Calculated properties

Task: estimate the r²SCAN with spin-orbit coupling result for HgCd2BeTe4 in P-4m2.
Answer: r2SCAN Rashba fraction of the CBM spin texture 0.00 %, uniaxial spin fraction at the CB edge (r2SCAN) 50 %, overall weight of one spin axis in the CB-edge spin texture with the r2SCAN meta-GGA 50 % and r2SCAN VBM valley splitting 0.000 meV